Computed values

polar orthorhombic HfO2 (No. 29), (1 0 0) surface plane, 10.4 Å film by HSE06@PBE → EA 2.46 eV; vs experiment: HfO2 (phase not stated): electron affinity = 2.7 eV
GeSb2Se2Te2, 2D slab by HSEsol → calculated largest energy gap near the Fermi level 0.827 eV, calculated HOMO-LUMO energy gap ΔEHL 0.827 eV
LaYO3 (P-3m1), (11-20) surface, 7.5 Å film by MACE-MPA-0 (machine-learned potential) → surface energy σ 1.05 J/m2
SnPt2Se6 (No. 148), Se_Sn⁰, 36-atom cell by LDA → DOS near EF (about ±0.4 eV) 0.234 states/eV per atom